Within r²SCAN, orthorhombic Na2CuSbS4 (Pmm2, No. 25) is found to have a net magnetization of 0.12 μ_B/atom.